Computed values

Q: What does PBEsol give for O4 Si1 Ti1 (space group #65)?
A: The calculated band gap E$_{g}$ is 1.09 eV.

Q: What does PBE give for La1 Li1 O9 Sr1 Ti3 (space group #156)?
A: The cell length a is 5.526 Å, the lattice parameter c is 6.864 Å, the mass density is 4.767 g/cm3 and the ⟨d$_{NN}$⟩ is 1.998 Å.

Task: estimate the PET-OMAD-S (machine-learned potential) result for Si5 Sn1 (space group #44).
Answer: enthalpy of formation 0.07 eV/atom

Task: estimate the PBE result for ordered Cd$_{0.5}$Zn$_{0.5}$S$_{0.5}$Se$_{0.5}$ (space group #156) ((0001) biaxial strain, ε = -1.2%).
Answer: lowest zone-center optical phonon frequency (negative if imaginary) 46.22 cm-1

Task: estimate the PBE result for Al3 Zn2 (space group #12) ((100) biaxial strain, ε = +1%).
Answer: calculated band gap E$_{g}$ 0.00 eV

Task: estimate the PBEsol result for Ce1 La1 Mg2 (space group #225) (remark: doubtful).
Answer: average DOS within approximately ±0.2 eV of the Fermi level 2.603 states/eV per atom and spin polarisation of the electronic states near the Fermi level 58.41 %

Q: What does PET-OMat-S (machine-learned potential) give for ordered PbS$_{0.25}$Se$_{0.75}$ (space group #123) (uniaxial [001] strain of -1.5%) (remark: without LO-TO splitting)?
A: The top zone-centre optical mode is 184 cm-1.

Task: estimate the PET-MAD-S 1.6 (machine-learned potential) result for Ag1 Nb3 Pt1 W3 (space group #47).
Answer: G$_{Hill}$ 66.94 GPa, isotropic Young's modulus in the Voigt–Reuss–Hill (VRH) scheme 181.6 GPa, ν (Hill average) 0.357, aggregate compressional wave velocity V$_{P}$ 4.615 km/s, transverse elastic wave velocity in the polycrystal 2.179 km/s and Debye temperature from elastic constants 285.7 K